Computed values

| Formula | Space group | Theory | Reciprocal of the direction-averaged inverse hole effective mass [m₀] |
|---|---|---|---|
| Ca6Se3TeS2 | C2/m | mBJ | 0.593 |
| Pb2HgZnS4 | P3m1 | DFT-r2SCAN | 0.388 |
| Rb2CdGeSe4 | I-42m | r²SCAN+D3(BJ) | 0.691 |
| In2Ga2PSb3 | Cm | r²SCAN+D3(BJ) | 0.070 |